Simulation summary

reaction Ru(Me-amd)2(CO)2* → Ru(CH3NC(CH3)NCH2)(Me-amd)(CO)2* + H* on Ru(0001) precovered with 5.0 CH3 per nm², 1.59 nm² cell, Me-amd: N,N'-dimethylacetamidinate by RPBE//rev-vdW-DF2 (remark: the clean surface was searched harder than the layer; it binds differently on the clean surface) => TS energy shift, covered minus clean surface, gas-referenced 2.57 eV